Computed values

DFT (r2SCAN) gives an In atom (bonded to 6 O; 3.99 Å from the defect) at an O vacancy (charge +2; the missing O was bonded to 4 In; nearest metals In at 2.3 Å, In at 2.3 Å, In at 2.5 Å, In at 2.7 Å and Ga at 3.8 Å) in In-Ga-O in the amorphous phase (In:Ga at. ratio 2:1) (remark: not checked against measurements; a learned potential made the glass; without the cell's charged background, about 0.2 eV higher per unit of positive charge; with the core hole its sign may differ) an In 1s binding energy shift without final-state effects, relative to the In average in the defect-free film of 0.13 eV and an initial-state In 1s core-level shift (CLS) from the same atom's binding energy in the pristine structure of 0.61 eV.
DFT (r2SCAN) gives an In atom (bonded to 5 O; 3.79 Å from the defect) at interstitial H (charge -1; as H on metal; nearest metals Zn at 1.6 Å, Ga at 1.7 Å, Zn at 3.0 Å, Ga at 3.2 Å and In at 3.3 Å) in a-InGaZnO4 (cooling rate 3 K/ps) (remark: not checked against measurements; a learned potential made the glass; usually not the lowest form at this charge; without the cell's charged background, about 0.2 eV higher per unit of positive charge; with the core hole its sign may differ) an In 1s binding energy shift without final-state effects, relative to the In average in the defect-free film of 0.11 eV and an initial-state In 1s core-level shift (CLS) from the same atom's binding energy in the pristine structure of -0.32 eV.
DFT (r2SCAN) gives an In atom (bonded to 6 O; 3.68 Å from the defect) at interstitial H (charge -1; as H on metal; nearest metals In at 1.7 Å, In at 2.0 Å, In at 3.1 Å, In at 3.5 Å and Ga at 3.7 Å) in amorphous indium gallium zinc oxide with an atomic ratio of In:Ga:Zn = 10:1:1 (remark: not checked against measurements; a learned potential made the glass; usually not the lowest form at this charge; without the cell's charged background, about 0.2 eV higher per unit of positive charge; with the core hole its sign may differ) an In 1s binding energy shift without final-state effects, relative to the In average in the defect-free film of -0.33 eV and an initial-state In 1s core-level shift (CLS) from the same atom's binding energy in the pristine structure of -0.02 eV.
DFT (r2SCAN) gives an In atom (bonded to 5 O; to 6 O without the defect; 2.50 Å from the defect) at an O vacancy with one H 4.1 Å away (charge +1; as H on metal; the missing O was bonded to 4 In; the metals nearest to the vacant site are In at 2.2 Å, In at 2.3 Å, In at 2.5 Å, In at 2.7 Å and Zn at 2.9 Å) in In-Zn-O in the amorphous phase (In:Zn at. ratio 5:1) (remark: not checked against measurements; a learned potential made the glass; without the cell's charged background, about 0.2 eV higher per unit of positive charge; with the core hole its sign may differ) an In 1s binding energy shift without final-state effects, relative to the In average in the defect-free film of 0.15 eV and an initial-state In 1s core-level shift (CLS) from the same atom's binding energy in the pristine structure of 0.27 eV.
DFT (r2SCAN) gives an In atom (bonded to 6 O; 3.34 Å from the defect) at interstitial H (charge -1; as H on metal; nearest metals Ga at 1.6 Å, In at 2.0 Å, In at 3.3 Å, Ga at 3.4 Å and Ga at 3.5 Å) in In-Ga-O in the amorphous phase (In:Ga at. ratio 1:5) (remark: not checked against measurements; a learned potential made the glass; usually not the lowest form at this charge; without the cell's charged background, about 0.2 eV higher per unit of positive charge; with the core hole its sign may differ) an In 1s binding energy shift without final-state effects, relative to the In average in the defect-free film of -0.22 eV and an initial-state In 1s core-level shift (CLS) from the same atom's binding energy in the pristine structure of -0.10 eV.
DFT (r2SCAN) predicts that an In atom (bonded to 6 O; 3.47 Å from the defect) at interstitial H (charge -1; as H on metal; nearest metals Ga at 1.6 Å, In at 2.0 Å, Zn at 3.0 Å, Ga at 3.1 Å and In at 3.5 Å) in amorphous indium gallium zinc oxide with an atomic ratio of In:Ga:Zn = 2:3:1 (remark: not checked against measurements; a learned potential made the glass; usually not the lowest form at this charge; includes a lasting rearrangement of the glass; without the cell's charged background, about 0.2 eV higher per unit of positive charge; with the core hole its sign may differ) has an In 1s binding energy shift without final-state effects, relative to the In average in the defect-free film of 0.10 eV and an initial-state In 1s core-level shift (CLS) from the same atom's binding energy in the pristine structure of -0.04 eV.
DFT (r2SCAN) gives an In atom (bonded to 6 O; to 5 O without the defect; 3.48 Å from the defect) at interstitial H (charge -1; as H on metal; nearest metals Zn at 1.7 Å, Zn at 1.7 Å, Zn at 2.6 Å, Zn at 2.7 Å and Zn at 3.0 Å) in amorphous In-Ga-Zn oxide (In:Ga:Zn = 2:1:3) (remark: not checked against measurements; a learned potential made the glass; usually not the lowest form at this charge; includes a lasting rearrangement of the glass; without the cell's charged background, about 0.2 eV higher per unit of positive charge; with the core hole its sign may differ) an In 1s binding energy shift without final-state effects, relative to the In average in the defect-free film of -0.14 eV and an initial-state In 1s core-level shift (CLS) from the same atom's binding energy in the pristine structure of -0.45 eV.
DFT (r2SCAN) gives an In atom (bonded to 6 O; 3.81 Å from the defect) at an O vacancy holding two H (charge 0; as two H on metals; the missing O was bonded to 4 In; nearest metals In at 1.9 Å, In at 2.1 Å, In at 2.4 Å, In at 2.6 Å and In at 3.4 Å) in In-Zn-O in the amorphous phase (In:Zn at. ratio 2:1) (remark: not checked against measurements; a learned potential made the glass; with the core hole its sign may differ) an In 1s binding energy shift without final-state effects, relative to the In average in the defect-free film of -0.03 eV and an initial-state In 1s core-level shift (CLS) from the same atom's binding energy in the pristine structure of -0.05 eV.
DFT (r2SCAN) predicts that an In atom (bonded to 6 O; 2.84 Å from the defect) at an O vacancy (charge +2; the missing O was bonded to 1 In and 3 Ga; nearest metals Ga at 1.8 Å, Ga at 2.3 Å, In at 2.8 Å, Ga at 3.2 Å and Ga at 3.5 Å) in In-Ga-O in the amorphous phase (In:Ga at. ratio 1:2) (remark: not checked against measurements; a learned potential made the glass; without the cell's charged background, about 0.2 eV higher per unit of positive charge; with the core hole its sign may differ) has an In 1s binding energy shift without final-state effects, relative to the In average in the defect-free film of 0.27 eV and an initial-state In 1s core-level shift (CLS) from the same atom's binding energy in the pristine structure of -0.26 eV.
DFT (r2SCAN) gives an In atom (bonded to 5 O; 2.69 Å from the defect) at two interstitial H from a split H2 (charge 0; as one H on metal and a hydroxyl; the metals nearest to either H are In at 1.8 Å, Ga at 2.3 Å, In at 2.7 Å, In at 2.7 Å and In at 2.8 Å) in amorphous In-Ga oxide (In:Ga = 1:1) (remark: not checked against measurements; a learned potential made the glass; with the core hole its sign may differ) an In 1s binding energy shift without final-state effects, relative to the In average in the defect-free film of 0.07 eV and an initial-state In 1s core-level shift (CLS) from the same atom's binding energy in the pristine structure of 0.17 eV.
DFT (r2SCAN) predicts that an In atom (bonded to 7 O; to 6 O without the defect; 3.82 Å from the defect) at an O vacancy holding two H (charge 0; as two H on metals; the missing O was bonded to 2 In and 2 Ga; nearest metals Ga at 1.8 Å, In at 2.3 Å, Ga at 2.5 Å, In at 2.6 Å and Ga at 3.5 Å) in In-Ga-O in the amorphous phase (In:Ga at. ratio 3:1) (remark: not checked against measurements; a learned potential made the glass; with the core hole its sign may differ) has an In 1s binding energy shift without final-state effects, relative to the In average in the defect-free film of 0.12 eV and an initial-state In 1s core-level shift (CLS) from the same atom's binding energy in the pristine structure of 0.06 eV.
DFT (r2SCAN) gives an In atom (bonded to 6 O; 3.36 Å from the defect) at an O vacancy holding one H (charge -1; as H on metal; the missing O was bonded to 2 In and 1 Ga; nearest metals In at 2.0 Å, In at 2.1 Å, Ga at 2.1 Å, Zn at 2.7 Å and Zn at 3.2 Å) in amorphous indium gallium zinc oxide with an atomic ratio of In:Ga:Zn = 2:1:1 (remark: not checked against measurements; a learned potential made the glass; it may ionize in a larger cell; metals trap two of the electrons, and in HSE06 such forms are almost never as stable as charge +1; without the cell's charged background, about 0.2 eV higher per unit of positive charge; with the core hole its sign may differ) an In 1s binding energy shift without final-state effects, relative to the In average in the defect-free film of 0.28 eV and an initial-state In 1s core-level shift (CLS) from the same atom's binding energy in the pristine structure of 0.09 eV.
DFT (r2SCAN) predicts that an In atom (bonded to 5 O; 3.07 Å from the defect) at an O vacancy holding one H (charge -1; as H on metal; the missing O was bonded to 1 In and 3 Zn; nearest metals Zn at 1.7 Å, Zn at 1.9 Å, In at 2.0 Å, Zn at 2.1 Å and Zn at 3.3 Å) in amorphous In-Ga-Zn oxide (In:Ga:Zn = 3:1:2) (remark: not checked against measurements; a learned potential made the glass; it may ionize in a larger cell; metals trap two of the electrons, and in HSE06 such forms are almost never as stable as charge +1; without the cell's charged background, about 0.2 eV higher per unit of positive charge; with the core hole its sign may differ) has an In 1s binding energy shift without final-state effects, relative to the In average in the defect-free film of 0.40 eV and an initial-state In 1s core-level shift (CLS) from the same atom's binding energy in the pristine structure of 0.20 eV.